At the MACE-MPA-0 (machine-learned potential) level, PdCo2Pt3Ni2 [P4mm] shows an elastic stiffness coefficient c44 of 119.8 GPa. At the PET-MAD-S 1.6 (machine-learned potential) level, In3GaP4 [Amm2] (ε_biax = -0.75% in the (001) plane) shows a V/N of 24 Å3/atom.